Calculated properties

At the r2SCAN level, 1/2[1-10](111) slip in NiSi2 (Fm-3m) (cut at d = 1.55 Å, normal strain ε⊥ = −3% (tension positive), with the work term of the constant normal stress included) shows a slip vector length of 3.809 Å.
According to r2SCAN, 1/6[11-2](111) slip in InAs (F-43m) (twinning GSFE path, glide set, starting from a crystal with an intrinsic stacking fault on the adjacent plane) has a slip vector length of 2.494 Å.
According to r2SCAN, slip by 1/2[1-10] on (111) in GaP (F-43m) (in the shuffle set, under 2% tensile biaxial strain in the plane) has a slip vector length of 3.932 Å.
According to r2SCAN, slip by 1/3[2-1-10] on (0001) in Hf (P63/mmc) has a slip vector length of 3.198 Å.
According to r2SCAN, 1/6[11-2](111) slip in Ge (Fd-3m) (slip between the narrowly spaced planes (glide set), biaxial in-plane strain of −2%) has a slip vector length of 2.271 Å.
According to r2SCAN, 1/6[11-2](111) slip in GaAs (F-43m) (slip between the narrowly spaced planes (glide set), 2×10²⁰ conduction electrons per cubic centimetre) has a slip vector length of 2.314 Å.
According to r2SCAN, slip by 1/3[1-100] on (0001) in Ti (P63/mmc) (under 3% tensile strain along the plane's normal, counting the work against that constant stress) has a slip vector length of 1.695 Å.
According to r2SCAN, glide by [001] on the (110) slip plane of SnO2 (P42/mnm) (interplanar spacing 0.75 Å at the slip plane) has a slip vector length of 3.201 Å.
At the r2SCAN level, slip by 1/3[2-1-10] on (01-12) in Ga2O3 (R-3c) (between atomic planes 1.43 Å apart) shows a slip vector length of 4.986 Å.
At the r2SCAN level, 1/2[1-11](110) slip in WSi2 (I4/mmm) (slip between atomic layers 2.34 Å apart, 3% tension along the plane normal, energies as enthalpies at fixed normal stress) shows a slip vector length of 4.514 Å.
According to r2SCAN, 1/2[1-10](110) slip in NbC (Fm-3m) has a slip vector length of 3.169 Å.
At the r2SCAN level, glide by [1-10] on the (112) slip plane of TaAl3 (I4/mmm) (interplanar spacing 2.29 Å at the slip plane) shows a slip vector length of 5.424 Å.